Simulation summary

| Formula | Space group | System | Theory | Néel temperature TN from a fit to HSE06 energies of magnetic orderings [K] | measured |
|---|---|---|---|---|---|
| monoclinic V3InO8 | C2 | transition: Néel | HSE06 fit to orders, Monte Carlo | 8 | - |
| calcite-type FeBO3 | R-3c | transition: Néel | HSE06 fit to orders, Monte Carlo | 269 | Néel temperature 348 K (weak ferromagnet) |